DFT results

Compound	Symmetry	Theory	Enthalpy of formation [eV/atom]
MoAg	Pmma	DFT (r2SCAN)	0.5
ScYAl$_{2}$O$_{6}$	R32	SevenNet-l3i5 (machine-learned potential)	-3.2